Computed values

| Crystal | Symmetry | Functional | Elastic Debye temperature [K] |
|---|---|---|---|
| monoclinic B3AlN3As | Cm, No. 8 | HISS | 1091 |
| trigonal CsTiO6Br | P312, No. 149 | DFT (PBEsol) | 307.2 |
| tetragonal Ta-Rh-Ni-Li compound TaRhNiLi | I-4m2, No. 119 | DFT (PBEsol) | 313.6 |
| orthorhombic vanadium silicide V5Si | Cmmm, No. 65 | DFT (PBEsol) | 458.4 |
| rhombohedral barium gold arsenide Ba2AuAs | R3m, No. 160 | PET-OMAD-S (machine-learned potential) | 136.3 |
| BaCaGe4O10 | P1 | DFT (PBEsol) | 460.1 |
| AuCu2In | P4/mmm | DFT (PBEsol) | 239.4 |
| Sc2RuCo | P4/mmm | hybrid DFT (HSE06) | 455.2 |
| monoclinic Zn2Sn2PAs3 | C2, No. 5 | MACE-MPA-0 (machine-learned potential) | 259.4 |
| trigonal In4PSb3 | P3m1, No. 156 | hybrid DFT (HSE06) | 220.6 |
| ZnInAl3 | Cm | hybrid DFT (HSE06) | 213.6 |
| rhombohedral magnesium zinc oxide MgZn4O5 | R3m, No. 160 | DFT (PBEsol) | 414.6 |
| rhombohedral indium aluminum sulfide InAlS3 | R3c, No. 161 | DFT (r2SCAN) | 394.1 |
| CdSc2S4 | P-42m | hybrid DFT (HSE06) | 226.6 |
| monoclinic Ta-W-Mo compound Ta2W2Mo | C2/m, No. 12 | DFT (PBEsol) | 330.7 |
| orthorhombic scandium indium gallium nitride Sc2InGaN4 | Cmmm, No. 65 | DFT (r2SCAN) | 685.8 |